crystal, symmetry, case, method, result
BaRh6Ge4, P-6m2, "neutral missing rhodium atom (v(Rh)) (5-fold site), 33 atoms/cell", HSE, density of states within about 0.4 eV of the Fermi level 0.282 states/eV per atom
MgHfZrAg, P4mm, "(110) surface, t_film = 6.7 Å", mTASK, density of states within about 0.2 eV of the Fermi level 0.649 states/eV per atom
NiAgAl3, P3m1, -, v2-sregTM, density of states within about 0.4 eV of the Fermi level 0.223 states/eV per atom
Sc5Ge3, Fmmm, "neutral Ge vacancy (9-fold site), 32-atom cell", r²SCAN, density of states within about 0.4 eV of the Fermi level 1.000 states/eV per atom